Computed values

Task: estimate the DD-PBE0 on HSE06 geometries result for C on O's site next to Y on Al's site in α-Al2O3 (space group R-3c) (charge +3, spin 1/2, about C1 symmetry, nucleus: O with 1 C at 1.41 Å, 2 Al at 1.91 to 2.11 Å and 1 Y at 2.39 Å, 1.41 Å from the atom with the most spin).
Answer: ¹⁷O A<sub>iso</sub> -8.70 MHz, ¹⁷O dipolar hyperfine coupling T (A∥ = a<sub>iso</sub> + 2T) -12.7 MHz, ¹⁷O quadrupolar coupling constant C<sub>Q</sub> -8.05 MHz and Voronoi spin population of the atom 0.066 electrons

Task: estimate the DD-PBE0 on HSE06 geometries result for a pair made of a magnesium-for-hafnium substitution and a tungsten-for-hafnium substitution in monoclinic HfO<sub>2</sub> (space group P2<sub>1</sub>/c) (charge -1, spin 1/2, about C1 symmetry, nucleus: O with 1 W at 1.96 Å, 1 Hf at 2.03 Å and 1 Mg at 2.04 Å, 1.96 Å from the atom with the most spin).
Answer: ¹⁷O A<sub>iso</sub> -0.40 MHz, ¹⁷O dipolar hyperfine coupling T (A∥ = a<sub>iso</sub> + 2T) -5.96 MHz, ¹⁷O quadrupolar coupling constant C<sub>Q</sub> -2.93 MHz and Voronoi spin population of the atom 0.040 electrons